Formula, Method, E_form [eV atom⁻¹]
anti-ThCr2Si2-type Ce2BiO2, r2SCAN, -2.87